Computed values

Formula, System, Method, Remark, "Y 3d5/2 core ionization energy (relative to the vacuum level of the surface with no adsorbate, calibrated using one experimental peak) [eV]"
"hydroxylated bixbyite Y2O3(111), with 3.1 bridging OH per nm²", "surface Y atom (bonded to 6 O, and to O of the adsorbate; 1.5 Å below the adsorbate-free surface's top heavy atom; one of 2 alike) beside reacted HCOOH (split into CHO2 (on Y) and H (on O)), coverage 0.52 per nm²", HSE06 ΔSCF on r²SCAN+rVV10 geometries, "its lab check passed, but had no case like this; its calibration, in a metal, may not carry over; other products may be lower; less sure for a transition metal in a compound", 160.56